crystal	case	functional	remark	result
Si vacancy (V_Si) near the interface of SiO2 with the polar basal faces of 4H-SiC	in 4H-SiC, 5.8 Å from interface 1 on the Si face (0001) facing SiO2, bonded to 4 C	r2SCAN meta-GGA	one site in one model; the defect moves or rebonds away from this site; the same calculation in HSE06 missed its lab check	U_eff (q = +1) 0.62 eV; U_eff (q = 0) 0.18 eV; U_eff (q = -1) 0.24 eV
O_i defect in amorphous In-Ga-Zn oxide, cation ratio In:Ga:Zn = 10:1:1	at a site where it rests at charge 0 as a peroxide ion, with O bonded to In at 2.24 Å, Ga at 2.26 Å, In at 2.27 Å, and O bonded to In at 2.14 Å, In at 2.29 Å	r2SCAN meta-GGA	a learned potential made the glass; not checked against measurements, and a related check on crystals missed; a single hole may be bound too weakly; one site in one model	U_eff -0.45 eV
near-interfacial H_i defect in an a-Al2O3/a-In3GaZn2O8 stack	site in a-In3GaZn2O8 at 2.8 Å from interface no. 1, bound to 1 O in the +1 state and to 1 In plus 1 Zn in the -1 state	r2SCAN meta-GGA	one site in one model; its depth differs with its charge; the same calculation in HSE06 missed its lab check	U_eff (q = 0) -3.22 eV
O_i in amorphous InGaZnO4	at a site where it rests at charge 0 as a peroxide ion, with O bonded to Ga at 1.99 Å, Zn at 2.06 Å, In at 2.30 Å, and O bonded to Zn at 1.99 Å, Zn at 2.20 Å	HSE06 hybrid DFT	a learned potential made the glass; not checked against measurements, and a related check on crystals missed; a single hole may be bound too weakly; one site in one model	U_eff -0.53 eV
Ge dangling bond bonded to two O atoms and one Ge atom near the interface between GeO2 and Ge(001) in model 2	within non-crystalline GeO2, 1.2 Å from interface no. 1	HSE06 hybrid DFT	one site in one model; this method missed its lab check	U_eff (q = 0) -0.23 eV
N on O's site in amorphous In-Ga-Zn oxide (In:Ga:Zn = 2:1:3)	at an O site originally bonded to Zn at 1.98 Å, Zn at 2.02 Å, In at 2.07 Å, In at 2.23 Å	HISS	a learned potential made the glass; not checked against measurements, and a related check on crystals missed; a single hole may be bound too weakly; one site in one model	U_eff 0.12 eV
near-interfacial O_i defect in an a-SiO2/a-InGaZnO4 stack	2.9 Å into the amorphous InGaZnO4 from interface 2, bonded to 2 O + 1 Zn at charge +2, bonded to 1 In + 1 Si + 2 Zn at charge -2	r2SCAN meta-GGA	one site in one model; its depth differs with its charge; the same calculation in HSE06 missed its lab check	U_eff (q = +1) 0.48 eV; U_eff (q = 0) 0.90 eV
near-interfacial oxygen vacancy in the Al2O3/Al0.25Ga0.75N(0001) system	a-Al2O3/Al0.25Ga0.75N(000-1) N-face, interface 2, 4.7 Å into the a-Al2O3, site bonded to 3 Al	r2SCAN meta-GGA	one site in one model; a lower structure may be missing; the same calculation in HSE06 missed its lab check	U_eff (q = +1) 0.41 eV